Simulation summary

Within GFN1-xTB (tight binding), MoSi$_{3}$C$_{4}$ (P3m1, trigonal) (remark: without LO-TO splitting) is found to have an ω$_{max}$(Γ) of 770 cm-1.